Simulation summary

Sr₃ZnCoO₆ (strontium zinc cobalt oxide) (C2/c), (110) surface, Sr-terminated, with O beneath, from the bulk band edges
functional: r2SCAN+U
ionization energy: 4.13 eV